Simulation summary

formula & symmetry & case & functional & remark & result & experimental value \\
\hline
Ni₂B(311) & Fm3̄m, cubic & film 8.7 angstroms in thickness & vdW-DF2 & - & near-Fermi-level density of states (DOS, window half-width ≈ 0.2 eV) 0.397 states/eV per atom & - \\
Bi2Ge3O9 & P63/m & Ir substituting for Ge, 1 in 6 & HSE06 hybrid DFT & doubtful: two programs disagree under PBEsol & ΔE_sub 5.14 eV & - \\
Ti3Ir2PdZnIn2 & Amm2 & - & r2SCAN meta-GGA & - & mean atomic volume 16.5 A^3/atom & - \\
rock-salt GdP(110) & - & film 10.0 angstroms in thickness & DFT (PBEsol) & - & magnetic moment 3.50 μ_B/atom & - \\
ScAgCr₂O₈ & I4̄m2, tetragonal & neutral oxygen-site vacancy (3-fold site), 36-site supercell & r2SCAN meta-GGA & - & average nearest-neighbor outward relaxation at the defect site 0.015 angstrom; largest displacement of a host atom 1.857 angstrom & - \\
In₃Al₃P₅Sb & P3m1, trigonal & lead-on-aluminum substitution (site 2 of 3), sublattice concentration 1/12 & DFT-LDA & - & near-Fermi-level density of states (DOS, window half-width ≈ 0.4 eV) 0.097 states/eV per atom & - \\
Ag₃Cu & R3̄m, rhombohedral & - & DFT (PBEsol) & without LO-TO splitting & maximum zone-center phonon frequency (no LO-TO splitting) 240 cm⁻¹ & - \\
Y₆GaAs₂Se₃ & C2/m, monoclinic & - & r2SCAN meta-GGA & - & near-Fermi-level density of states (DOS, window half-width ≈ 0.4 eV) 0.278 states/eV per atom & - \\
Sn₄GeS₄Se₆ & Cm, monoclinic & nanosheet, 2 monolayers & HISS & - & EA 5.39 eV & - \\
Y₄PdZn₂Al & R3̄m, rhombohedral & - & DFT (PBEsol) & - & formation energy from the elements -0.51 eV per atom & - \\
perovskite InCrO₃(001) & - & film 10.3 angstroms in thickness & LDA+U & not the ground state & EA 4.68 eV & - \\
ScNi₂P₂(100) & I4/mmm, tetragonal & film 5.6 angstroms in thickness & HSE06 hybrid DFT & - & near-Fermi-level density of states (DOS, window half-width ≈ 0.2 eV) 0.483 states/eV per atom & - \\
CoCrP2 & P21/m & - & DFT (PBEsol) & - & near-Fermi-level density of states (DOS, window half-width ≈ 0.2 eV) 0.607 states/eV per atom & - \\
InGa₂As₂Sb & I4̄m2, tetragonal & beryllium-on-gallium substitution, sublattice concentration 1/10 & r2SCAN+D3(BJ) & doubtful & ΔE_sub 0.71 eV & - \\
Sc₈ZrN₆ & R3̄, rhombohedral & oxygen-on-nitrogen substitution, doped with 16.7% oxygen & HSE06 hybrid DFT & doubtful: the average over energy may be far from the value at the Fermi level itself, and can even change the other way & near-Fermi-level density of states (DOS, window half-width ≈ 0.4 eV) 0.309 states/eV per atom & - \\
Ti₃Zn₂Ga(100) & Cmmm, orthorhombic & film 7.9 angstroms in thickness & r2SCAN meta-GGA & - & WF 4.09 eV & - \\
YSi2 & P6/mmm & Pt substituting for Si, 1 in 16 & BEEF-vdW & - & ΔE_sub -3.20 eV & - \\
Zr₂TiC₃ & I4/mmm, tetragonal & neutral interstitial hydrogen atom, 30-site supercell & DFT-LDA & - & near-Fermi-level density of states (DOS, window half-width ≈ 0.4 eV) 0.184 states/eV per atom & - \\
Mg2C3 & C2/m & (010) surface, 11.6 Å film & DFT (PBEsol) & - & EA 2.56 eV & - \\
gamma′-GaSe & - & - & HSE06+D3(BJ) & - & calculated VBM–CBM gap 1.69 eV & GaSe (layered): band gap 2.05 eV \\
PdSeS & P3m1 & P substituting for S, 1 in 9 & optB88-vdW & - & near-Fermi-level density of states (DOS, window half-width ≈ 0.4 eV) 0.371 states/eV per atom & - \\
CaZnSbH(112̄0) & R3̄m, rhombohedral & film 6.5 angstroms in thickness & DFT (PBEsol) & - & EA 3.60 eV & - \\
NbW₆Mo₅ & Immm, orthorhombic & neutral tungsten-site vacancy (next to 6 Mo and 2 Nb), 24-atom simulation cell, with respect to the elemental phases & r2SCAN+SOC & doubtful: it includes the strain energy of another functional's geometry & energy of formation 3.35 eV & - \\
MnCoPt2Ni2 & P2/m & (001) surface, 6.3 Å film & HSE06 hybrid DFT & - & WF 4.63 eV & - \\
Cd3ZnSe3Te & R3m & Cl substituting for Te, 1 in 4 & TASK & - & calculated largest Eg near the Fermi energy 1.800 eV; calculated energy gap between occupied and unoccupied states 0.000 eV & - \\
Ba₂Au₃Sn₄Bi & P4̄m2, tetragonal & - & optB88-vdW & - & near-Fermi-level density of states (DOS, window half-width ≈ 0.4 eV) 0.389 states/eV per atom & - \\
In2BPAs2 & Imm2 & (100) surface, 7.6 Å film & v2-sregTM & doubtful: the gap is so narrow that the bands may be crossed or inverted & calculated minimum direct band gap 0.349 eV & - \\
Hf₂PtSe₃Te₃ & - & nanosheet & HISS+SOC & - & calculated largest Eg near the Fermi energy 0.806 eV; calculated energy gap between occupied and unoccupied states 0.806 eV & - \\
MnFePt3Ni3 & P-4m2 & Ti substituting for Mn, 1 in 4 & DFT (PBEsol) & - & ΔE_sub -1.98 eV & - \\
Ti₆CO₂(001) & Pnnm, orthorhombic & film 4.4 angstroms in thickness & r2SCAN meta-GGA & - & mean NN distance 1.977 angstrom; height difference between the highest and lowest nuclei in the film 2.879 angstrom; closest atom–atom distance 1.922 angstrom & - \\
NiAs-type AlAs & P63/mmc & Mg substituting for Al, 1 in 18 & r2SCAN+D3(BJ) & - & near-Fermi-level density of states (DOS, window half-width ≈ 0.4 eV) 0.255 states/eV per atom & - \\
La₂PtPd₂(001) & Immm, orthorhombic & film 12.1 angstroms in thickness & HSE06 hybrid DFT & - & WF 2.28 eV & - \\